DFT results

With GGA-PBEsol, we obtain for HfTi<sub>2</sub>Si<sub>6</sub> (C222) a bulk modulus of 151 GPa. With PET-OMAD-S+D3(BJ) (machine-learned potential), we obtain for 2H-WS2 (P63/mmc) (-2% biaxial strain in the (0001) plane) an energy relative to the unstrained cell of 14.06 meV/atom and a mean in-plane stress, positive in tension of -7.095 GPa.